Computed values

YGa/3C-SiC(110); r²SCAN; interface energy: 1.55 J/m²
AuCu/β-Ga$_{2}$O$_{3}$($\bar{2}$01); r²SCAN; interface energy: 1.46 J/m²